DFT results

PET-OMAD-S (machine-learned potential) run on ordered Ta0.5Nb0.5C (space group P-6m2), pressurized to 20 GPa finished: average volume per atom = 10.3 Å³ per atom
AM05 run on VCuO2 (space group P6_3/mmc) finished: average volume per atom = 9.9 Å³ per atom